We ran rev-vdW-DF2 on SiClI on Si-terminated NiSi2(111) (remark: some starts fell apart, so it may be short-lived) and found that its net Bader charge on the adsorbate is -0.14 e, its work function change on adsorption (one adsorbate per 1.15 nm²) is 0.26 eV and its highest harmonic wavenumber of the adsorbate is 464 cm-1. We ran rev-vdW-DF2 on CH2CHCHCH2O/Ir(211) and found that its net Bader charge on the adsorbate is -0.45 e, its work function change on adsorption (one adsorbate per 1.09 nm²) is -0.64 eV and its highest harmonic wavenumber of the adsorbate is 3039 cm-1. We ran rev-vdW-DF2 on CH2NH2 on N/Ti-terminated TiN(100) and found that its net Bader charge on the adsorbate is -0.48 e, its work function change on adsorption (one adsorbate per 1.07 nm²) is -0.16 eV and its highest harmonic wavenumber of the adsorbate is 3419 cm-1. We ran r²SCAN+rVV10 on O(ads) on bare Ni(111), atomic adsorption (coverage 1.20 per nm²) and found that its net Bader charge on the adsorbate is -0.93 e, its work function change on adsorption is 0.21 eV and its magnitude of the adsorbate's Hirshfeld spin moment is 0.14 μB. When Pt(MeCp)Me3 adsorbed on bare Rh(111) (coverage 1.01 per nm², intact) is calculated with r²SCAN+rVV10 (remark: partly dissociated, with a bond stretched by over 18%), the net Bader charge on the adsorbate is -0.31 e and the work function change on adsorption is -1.00 eV. We ran rev-vdW-DF2 on CH3CH(CH3)NCCH3 on Al/Ni-terminated NiAl(110) and found that its net Bader charge on the adsorbate is -0.60 e, its work function change on adsorption (one adsorbate per 0.94 nm²) is -1.06 eV and its highest harmonic wavenumber of the adsorbate is 3037 cm-1. We ran rev-vdW-DF2 on Ru(CH2)/Ru(0001) and found that its net Bader charge on the adsorbate is -0.18 e, its work function change on adsorption (one adsorbate per 1.02 nm²) is -0.50 eV and its highest harmonic wavenumber of the adsorbate is 2971 cm-1. We ran r²SCAN+rVV10 on atomic O adsorbed on α-cristobalite SiO2(101) with 2.4 OSiMe3 and 2.4 OH per nm² (coverage 0.61 per nm²) (remark: distant slab atoms move, so it may depend on the cell's size; one of several forms of this termination; at best metastable, as a reacted form is lower in r2SCAN+rVV10; a bond of the surface opens) and found that its net Bader charge on the adsorbate is -0.85 e, its vacuum level shift on adsorption is -0.04 eV and its magnitude of the adsorbate's Hirshfeld spin moment is 0.00 μB.